Simulation summary

crystal & case & functional & remark & result \\
\hline
a-SiC:H with 42 at.% H (modeled as Si40C44H60) & reaction Si-CH3 + NH3 → Si-NH2 + CH4 of one molecule with one Si-CH3 bond, lowest found in a search over such bonds & PBE0-D3(BJ) on r²SCAN+rVV10 geometries & barely checked against measurements; the glass is a bond-switching model; probably about 0.2 eV too low, to judge by coupled cluster on molecules & reaction barrier measured from the free molecule and the empty glass 1.78 eV \\
bare C54-phase TiSi2(001) & reaction Mo(MeCp)(CO)2(NO) → O* + C8H7MoNO2* (Mo(MeCp)(CO)2(NO) = dicarbonyl(methylcyclopentadienyl)(nitrosyl)molybdenum), 1.57 nm² cell & optB88-vdW//r²SCAN+rVV10 & r2SCAN+rVV10 missed its lab check on barriers; other bonds change too; the slab has a lower form & ΔE‡ relative to the separated reactants -4.13 eV \\